First-principles data

crystal & symmetry & system & theory & result \\
\hline
V-phase AlSc$_{2}$Si$_{2}$(1 0 0) & - & film 16.4 angstroms in thickness & DFT-r2SCAN & mean distance to the nearest neighbour 2.549 Å; distance between the film's outermost nuclei 15.17 Å; shortest distance between two atoms 2.339 Å \\
hexagonal Pt$_{2}$Si$_{3}$ & P6$_{3}$/mmc & Au substitutional on Si (AuSi) (4-fold site), 1 out of 18 & MACE-MPA-0 (machine-learned potential) & substitution energy 1.01 eV \\